Simulation summary

| Compound | System | Method | Remark | Result |
|---|---|---|---|---|
| free-standing GaS monolayer with As at the Ga site | - | HSE06 hybrid DFT | such values missed their lab check | (+/2+) level relative to the valence band maximum 0.32 eV; (+/2+) level's depth below the conduction band minimum 2.92 eV; vacuum-aligned ε(+2/+1) -6.46 eV; (0/+) level relative to the valence band maximum 0.81 eV; (0/+) level's depth below the conduction band minimum 2.42 eV; vacuum-aligned ε(+1/0) -5.96 eV |
| B-tantalum pentoxide | B_O, 8f site, 2-fold Ta coordination, ⟨d⟩ = 1.92 Å | DD-RSH-CAM | a charge may not be stable | (2-/-) level relative to the valence band maximum 4.89 eV; (2-/-) level's depth below the conduction band minimum 0.75 eV; (3-/2-) level relative to the valence band maximum 5.37 eV; (3-/2-) level's depth below the conduction band minimum 0.27 eV |